compound; symmetry; case; experiment; functional; remark; result
Sr2HfRuO6; I4/m, tetragonal; -; -; PBE+rVV10L; -; formation energy from the elements -2.68 eV per atom
ordered Zn0.5Hg0.5In2S4; F-43m, cubic; -; -; DFT-PBE; doubtful; "⟨ε_∞⟩ 8.387; mean long-wavelength refractive index 2.896"
silicon dioxide; -; (10-10)-oriented film, thickness of about 7 Å, with substitution of the outermost O by S; -; HSE06@PBE; -; CBM depth below vacuum 4.77 eV
calcium orthoplumbate; Pbam, orthorhombic; (010) slab, film thickness 4.9 Å; -; DFT-PBEsol; -; surface energy per unit area 1.16 J/m²
Cu2NiSn; Cmcm, orthorhombic; (001) slab, film thickness 6.5 Å; -; DFT (r2SCAN); doubtful: it includes the strain energy of another functional's geometry; surface energy per unit area 1.24 J/m²
MnFeNi; P3m1, trigonal; -; -; DFT-PBEsol; -; "a-axis lattice constant 2.427 Å; unit-cell edge length c 5.983 Å"
ordered Hf0.2Zr0.4Ti0.4N; C2/m, monoclinic; -; -; revPBE; doubtful: it includes the strain energy of another functional's geometry; formation energy from the elements -1.73 eV per atom
1T-iron(II) chloride; P-3m1, trigonal; 2D form, layer count 3; -; LDA (VWN); -; "density of states within about 0.2 eV of the Fermi energy 0.829 states/eV per atom; degree of spin polarisation around E_F -100 %; maximum atom-resolved spin moment 3.493 μB"
hexagonal tantalum diboride; -; Pb-on-Ta substitution, 1/8 substitution; -; DFT-PBEsol; -; density of states within about 0.4 eV of the Fermi energy 0.349 states/eV per atom
VMoC; I-4m2; -; VMoC (hexagonal): band gap = 0 eV (a metal, no gap); DFT-PBEsol; -; theoretical bandgap energy 0.00 eV
LaTi2TaO8; I-4m2, tetragonal; Sb-on-Ti substitution (site 1 of 2), 1/6 substitution; -; DFT-PBE; doubtful; "net spin magnetic moment per cell 0.109 μB; maximum atom-resolved spin moment 0.022 μB"
GeSiN2O; P2_1, monoclinic; -; -; PBE+D3(BJ); -; theoretical bandgap energy 3.76 eV